DFT results

* cubic yttrium oxide, F_O-N_O complex, defect charge -1, electron spin 1/2, point symmetry ~C1: PBEsol on HSE06 geometries (remark: this charge is never the stable one) summed spin population Σρ(F) 0.09 electrons, summed spin population Σρ(N) 0.00 electrons, summed spin population Σρ(O) 0.36 electrons, summed spin population Σρ(Y) 0.56 electrons